DFT results

Crystal & Case & Theory & Remark & Core-level W 4f7/2 binding energy (from the Fermi level, calibrated to one measured line) [eV] & Core-level W 4f7/2 binding-energy shift (relative to the substrate's own line) [eV] & Initial-state part of the W 4f7/2 shift (relative to the substrate's own line) [eV] & Final-state (screening) part of the W 4f7/2 shift (relative to the substrate's own line) [eV] \\
\hline
bare W(110) & surface W atom (bonded to 10 W, and to O of the adsorbate; level with the adsorbate-free surface's top heavy atom; one of 6 alike) beside reacted RuO4 (split into Ru (on W) and 4 × O (on W)), coverage 0.88 per nm² & r2SCAN ΔSCF on r2SCAN+rVV10 geometries & its lab check passed, but had no case like this; other products may be lower & 31.26 & -0.13 & 0.01 & -0.14 \\